Calculated properties

HSE06 hybrid DFT run on F-decorated V_O near the interface between the (100) face of orthorhombic Hf0.5Zr0.5O2 and amorphous Al2O3, 0.0 Å into the amorphous Al2O3 from interface 1 (remark: one site in one model; this method missed its lab check) finished: one third of the trace of the 91Zr hyperfine tensor A, atom with the most spin, charge state 0 = -21.0 MHz